Computed values

formula, symmetry, theory, remark, energy of formation [eV per atom]
Bi4Se2S, R-3m, optB86b-vdW, -, -0.31
Au6Sb3TeSe2, "Cm, #8", r2SCAN, -, -0.02
LaNbS4, "P2/c, #13", r2SCAN, -, -1.67
Cu2AgSn2, "P-3m1, #164", HSE06, -, 0.05
Ti6PdSn, "Pm-3, #200", vdW-DF, doubtful: it includes the strain energy of another functional's geometry, -0.25
HfZr2Ti3N6, "C2/m, #12", r2SCAN, -, -1.90
Li2RhSb, "F-43m, #216", r2SCAN, -, -0.60
CuCo2Al3, P4/mmm, WC, -, -0.48
CaLaAg2As2, "P-3m1, #164", HSE06, doubtful: it includes the strain energy of another functional's geometry, -0.88
Mg4PdCu, I422, r2SCAN+D3(BJ)-ATM+SOC, -, -0.30
Zn7S3Te4, "Imm2, #44", MACE-MPA-0 (machine-learned potential), -, -0.58
Au4Zn3, "I4/mmm, #139", PBEsol, -, -0.16
Y3Ir2Au, P4/mmm, PBEsol, -, -0.80
RbKPdC2, "P3m1, #156", r2SCAN, -, -0.10
ordered MoSi0.5Ge1.5, "Amm2, #38", HSE06, -, -0.25
YAu2Si2, "I4/mmm, #139", HSE06, doubtful: it includes the strain energy of another functional's geometry, -0.61